We ran r²SCAN molecular dynamics on a primary Te recoil in Sb2 Te3 (tetradymite, 6 × Sb coordination, 140-atom box at 0 K, r2SCAN+rVV10 equilibrium lattice, recoil about 3° off [0001] and 48° off a bond, impact parameter 2.4 Å to the Sb atom 2.1 Å downstream, one 10.9 eV trajectory) and found that its number of surviving Sb vacancies is 0.00, its number of surviving Te vacancies is 1, its number of surviving interstitials, off-site atoms and antisites is 2, its N_repl (same-species replacements) is 0.00 and its final PKA distance d_final from its starting site is 4.4 Å.